DFT results

Pd (#225), shear plane (111), shear direction [1̄1̄2], remaining stresses zero | DFT-r2SCAN (remark: a lower, probably false magnetic state was set aside; past the first instability in r2SCAN) | stiffness of the softest long-wavelength acoustic wave (at 10.5% shear strain) -1.2 GPa | stiffness of the softest long-wavelength acoustic wave (at 14% shear strain) -5.1 GPa | stiffness of the softest long-wavelength acoustic wave (at 17.5% shear strain) -5.7 GPa | stiffness of the softest long-wavelength acoustic wave (at 22.8% shear strain) -6.3 GPa
Ga1 Sb1 (#216), shear plane (111), shear direction [11̄0], remaining stresses zero | DFT-r2SCAN | stiffness of the softest long-wavelength acoustic wave (at 24.5% shear strain) 3.0 GPa
As1 In1 (#216), shear plane (111), shear direction [1̄1̄2], remaining stresses zero | DFT-r2SCAN | stiffness of the softest long-wavelength acoustic wave (at 28% shear strain) 0.9 GPa
Ag (#225), shear plane (001), shear direction [110], remaining stresses zero | DFT-r2SCAN | stiffness of the softest long-wavelength acoustic wave (at 10.5% shear strain) 2.1 GPa